Simulation summary

According to GGA-PBE, AuBr6Cs2In (space group Fm-3m) (remark: doubtful) has a mean distance d_avg of the 6 nearest atoms from the Au site of 2.818 angstrom.